First-principles data

rutile WO2(110) slab, 10.5 Å thick by DFT (PBEsol) → work function Φ 4.9 eV [lab value: WO2 (P21/c): work function = 4.95 eV]